Calculated properties

compound; system; functional; remark; quartet-state electronic energy with respect to the doublet state [eV]
gaseous Mo(CO)(NO); name: carbonyl(nitrosyl)molybdenum; r2SCAN-D4//ωB97X-D3(BJ); "the quartet is spin-contaminated, so the true gap may differ much; a ground state's spin is unsure"; 0.16
gaseous Mo(CO)2(CNMe)⁺; doublet, cation of: dicarbonyl(methyl isocyanide)molybdenum; r2SCAN-D4//ωB97X-D3(BJ); a ground state's spin is unsure; 0.38
gaseous Ir(Me-amd)⁻; doublet, rearranged, anion of: (N,N'-dimethylacetamidinato)iridium; PBE0-D3(BJ)//ωB97X-D3(BJ); -; 0.11
gaseous TaCl2(NH2)⁻; doublet, anion of: amidodichlorotantalum; r2SCAN-D4//ωB97X-D3(BJ); a ground state's spin is unsure; -0.02
gaseous Mo(CO)2(N2)⁻; doublet, anion of: dicarbonyl(dinitrogen)molybdenum; B2GP-PLYP-D3(BJ)//ωB97X-D3(BJ); -; 0.78
gaseous IrI(CO)⁺; doublet, cation of: carbonyliodoiridium; r2SCAN-D4//ωB97X-D3(BJ); -; 0.73
gaseous Fe(CO)3(PH3)⁺; doublet, cation of: tricarbonyl(phosphine)iron; PBE0-D3(BJ)//ωB97X-D3(BJ); a ground state's spin is unsure; 0.09
gaseous RhCl2(NH2)⁻; doublet, anion of: amidodichlororhodium; ωB97M-V//ωB97X-D3(BJ); -; 0.53
gaseous ZrHF⁻; doublet, anion of: fluorohydridozirconium; PBE0-D3(BJ)//ωB97X-D3(BJ); -; 0.12
gaseous Ru(Me-amd)2⁺; doublet, cation of: bis(N,N'-dimethylacetamidinato)ruthenium; B2GP-PLYP-D3(BJ)//ωB97X-D3(BJ); a ground state's spin is unsure; 0.08
gaseous IrClBr3; name: tribromochloroiridium; PBE0-D3(BJ)//ωB97X-D3(BJ); a ground state's spin is unsure; -0.05
gaseous PtCl4⁺; doublet, rearranged, cation of: platinum tetrachloride; ωB97M-V//ωB97X-D3(BJ); a ground state's spin is unsure; 0.36
gaseous IrH2F⁺; doublet, cation of: fluorodihydridoiridium; B2GP-PLYP-D3(BJ)//ωB97X-D3(BJ); -; 0.53
gaseous RhF2Cl⁻; doublet, anion of: chlorodifluororhodium; PBE0-D3(BJ)//ωB97X-D3(BJ); a ground state's spin is unsure; 0.06
gaseous Mo(PF3)2⁻; doublet, anion of: bis(trifluorophosphine)molybdenum; r2SCAN-D4//ωB97X-D3(BJ); -; 0.36
gaseous RhCl⁻; doublet, anion of: rhodium monochloride; PBE0-D3(BJ)//ωB97X-D3(BJ); -; 0.07
gaseous RuO2F; name: fluorodioxoruthenium; r2SCAN-D4//ωB97X-D3(BJ); -; 0.27
gaseous TiHF⁻; doublet, anion of: fluorohydridotitanium; r2SCAN-D4//ωB97X-D3(BJ); a ground state's spin is unsure; -0.01
gaseous Mo(O)MeCl⁻; doublet, anion of: chloro(methyl)oxomolybdenum; ωB97M-V//ωB97X-D3(BJ); -; 0.26
gaseous Ir(NH2)⁻; doublet, anion of: amidoiridium; PBE0-D3(BJ)//ωB97X-D3(BJ); -; 0.22
gaseous IrCl2(OH)⁻; doublet, anion of: dichloro(hydroxo)iridium; PBE0-D3(BJ)//ωB97X-D3(BJ); -; 0.36
gaseous IrCl2Br⁻; doublet, anion of: bromodichloroiridium; B2GP-PLYP-D3(BJ)//ωB97X-D3(BJ); a ground state's spin is unsure; 0.21
gaseous HfCp(NMe2)⁻; doublet, anion of: (cyclopentadienyl)(dimethylamido)hafnium; r2SCAN-D4//ωB97X-D3(BJ); -; 0.20
gaseous Rh(O2CH)⁺; doublet, cation of: (formato)rhodium; ωB97M-V//ωB97X-D3(BJ); -; 0.36